Calculated properties

Calculations on Au2 In1 Pd5 (I4/mmm) with DFT-r2SCAN yield a theoretical band gap with spin-orbit coupling of 0.00 eV.

With r2SCAN+rVV10, we obtain for Mn1 Te3 Tl1 Zr1 (Cmcm) a states at the Fermi level per eV per atom of its element (Tl 6s) of 0.008, a states at the Fermi level per eV per atom of its element (Tl 6p) of 0.10, a states at the Fermi level per eV per atom of its element (Mn 3d) of 0.38, a states at the Fermi level per eV per atom of its element (Zr 4d) of 1.25, a states at the Fermi level per eV per atom of its element (Te 5s) of 0.005 and a states at the Fermi level per eV per atom of its element (Te 5p) of 0.068.

With DFT-r2SCAN, we obtain for O14 P3 Sr5 (P6_3/m) a states at the Fermi level per eV per atom of its element (Sr 4d) of 0.013, a states at the Fermi level per eV per atom of its element (P 3p) of 0.00 and a states at the Fermi level per eV per atom of its element (O 2p) of 0.095.

With DFT-r2SCAN, we obtain for Fe5Rh3 (Im-3m) a net moment of 2.3 μB/atom.

With DFT-r2SCAN, we obtain for O6 Pd1 Sr2 Te1 (C2/m) an energy of formation of -2.0 eV/atom.

Calculations on Ni2 Sc1 Zn1 (Fm-3m) with DFT-r2SCAN yield an electrons per atom (filled shells, Sc 3d) of 2.1, a band centre from the Fermi level (filled shells, Sc 3d) of -2.44 eV, an electrons per atom (filled shells, Ni 3d) of 8.9, a band centre from the Fermi level (filled shells, Ni 3d) of -1.94 eV, an electrons per atom (filled shells, Zn 3d) of 9.9 and a band centre from the Fermi level (filled shells, Zn 3d) of -7.17 eV.

Calculations on Al1 C2 P1 V4 (P-6m2) with DFT-r2SCAN yield a volume of 11 Å³/atom.

With DFT-r2SCAN, we obtain for K2Ce(NO3)6 (P21/c) a theoretical least direct gap of 1.92 eV.

With DFT-r2SCAN, we obtain for Zr4Rh3Ge (Pm) a unscreened plasma energy of free electrons of 2.04 eV, a least unscreened plasma energy over polarisations of 1.83 eV, a lowest plasmon of 15.25 eV, a sunlight absorbed by an opaque piece of 42 %, a daylight through a 10 nm film of 20 % and a width of hyperbolic range of 0.00 eV.

Calculations on Al1 Cu6 Si1 (Pmm2) with DFT-r2SCAN yield a nearest neighbours (Cu–Cu) of 2.51 Å, a nearest neighbours (Cu–Si) of 2.51 Å and a nearest neighbours (Cu–Al) of 2.54 Å.

With DFT-r2SCAN, we obtain for Ca4 Cu2 Zn3 (C2/m) a plasma frequency of 3.87 eV, a rms Fermi velocity of 5.19 ×10⁵ m/s, a resistivity times mean free path of 18.9 ×10⁻¹⁶ Ω m², a lowest plasma frequency of 3.11 eV, a highest plasma frequency of 4.39 eV and a resistivity times mean free path along best axis of 15.7 ×10⁻¹⁶ Ω m².

With DFT-r2SCAN, we obtain for Ba2Ag5Zn5 (Pmmm) a volume of 21 Å³/atom.

With DFT-r2SCAN, we obtain for La2 Si1 Zn2 (C2/m) an electrons per atom (filled shells, La 5d) of 2.4, a band centre from the Fermi level (filled shells, La 5d) of -1.61 eV, an electrons per atom (filled shells, La 4f) of 0.1, a band centre from the Fermi level (filled shells, La 4f) of -1.34 eV, an electrons per atom (filled shells, Zn 3d) of 9.9 and a band centre from the Fermi level (filled shells, Zn 3d) of -7.25 eV.

Calculations on Au2 Pd1 Zn6 (Immm) with DFT-r2SCAN yield a width of hyperbolic range of 0.00 eV and a mean interband ε2 from 800 to 2500 nm of 39.

With DFT-r2SCAN, we obtain for Ti5Al2Sb (I4/mcm) a nearest neighbours (Al–Al) of 2.63 Å, a nearest neighbours (Ti–Al) of 2.70 Å and a nearest neighbours (Ti–Sb) of 2.83 Å.

With DFT-r2SCAN, we obtain for Au4 Ba1 Sr2 (Immm) a shear modulus of 19.6 GPa, a Young's modulus of 51.5 GPa, a Poisson ratio of 0.31, a density of 8.96 g/cm³, a hydrostatic bulk modulus of 45.5 GPa and a universal anisotropy index of 0.33.

With DFT-r2SCAN, we obtain for Au2 Rb5 Te1 (I4/mcm) a unscreened plasma energy of free electrons of 1.45 eV, a least unscreened plasma energy over polarisations of 1.19 eV, a lowest plasmon of 0.83 eV, a width of clear window above plasmon of 0.00 eV, a sunlight absorbed by an opaque piece of 79 % and a daylight through a 10 nm film of 83 %.

Calculations on Au1 Cs1 (Cmcm) with r2SCAN shifted to the HSE06 gap yield a refractive index at long wavelengths of 2.95, an electronic permittivity of 8.69, a refractive index at 589 nm of 2.96, a birefringence at long wavelengths of 0.977, a birefringence at 589 nm of 1.284 and an onset of direct absorption at 1 per μm of 0.51 eV.

Calculations on Al1 Nb5 Sn2 (I4/mcm) with DFT-r2SCAN yield an electrons per atom (filled shells, Nb 4d) of 4.3, a band centre from the Fermi level (filled shells, Nb 4d) of -2.00 eV, an electrons per atom (filled shells, Al 3p) of 2.2, a band centre from the Fermi level (filled shells, Al 3p) of -2.92 eV, an electrons per atom (filled shells, Sn 5s) of 1.2 and a band centre from the Fermi level (filled shells, Sn 5s) of -8.34 eV.

Calculations on Ba1 Ca1 I6 In2 (R3) with r2SCAN+rVV10 yield a band centre from the valence band top (filled shells, I 5p) of -2.11 eV.

Calculations on La3 Pd4 Zn4 (C2/m) with DFT-r2SCAN yield a resistivity times mean free path along worst axis of 22.6 ×10⁻¹⁶ Ω m².

With r2SCAN+rVV10, we obtain for Ag2 In1 Sn1 Te4 (I-42m) a mean Bader charge (Ag) of 0.13 e, a mean Bader charge (In) of 0.80 e, a mean Bader charge (Sn) of 0.74 e and a mean Bader charge (Te) of -0.45 e.

Calculations on C15H13BrO4 (P-1) with r2SCAN+rVV10 yield an electron mass (at 11° from a) of 4.2 m_e, an electron mass (at 14° from [11−1]) of 13 m_e and an electron mass (at 19° from [111]) of 17 m_e.

With r2SCAN+rVV10, we obtain for C10H10N6 (P-1) a distance to the next valence band of 0.01 eV.

With DFT-r2SCAN, we obtain for Al5 Mn2 Nb1 (I4/mmm) a net moment of 0.6 μB/atom.

With DFT-r2SCAN, we obtain for Ni5Ga2Si (I4/mmm) a unscreened plasma energy of free electrons of 4.03 eV, a least unscreened plasma energy over polarisations of 3.87 eV, a lowest plasmon of 18.11 eV, a plasmonic quality −ε1/ε2 at 633 nm of 0.49, a sunlight absorbed by an opaque piece of 38 % and a daylight through a 10 nm film of 29 %.

With DFT-r2SCAN, we obtain for La2 Mo1 N3 (Immm) a resistivity times mean free path along worst axis of 33.7 ×10⁻¹⁶ Ω m².

With DFT-HSE06, we obtain for Li2YReN4 (C2) a theoretical least direct gap of 3.61 eV, a theoretical band gap with spin-orbit coupling of 3.32 eV and a theoretical least direct gap with spin-orbit coupling of 3.57 eV.

Calculations on Rb3VO(CO3)(O2)2 (Cm) with DFT-r2SCAN yield a volume of 17 Å³/atom.

Calculations on Zr3Rh2PtAl3 (P-62m) with DFT-r2SCAN yield a volume of 17 Å³/atom.

Calculations on Ge2 La1 V2 (I4/mmm) with DFT-r2SCAN yield a permittivity at 633 nm (ε1) of 7.1 and a permittivity at 633 nm (ε2) of 19.

With DFT-r2SCAN, we obtain for As1 Ca1 H1 O5 Zn1 (P2_12_12_1) an energy above hull of 0.0 meV/atom, a cohesive energy of 4.52 eV/atom and a density of 4.33 g/cm³. Experimentally, it has a density of 4.12 g/cm³ (austinite, single crystal, specific gravity).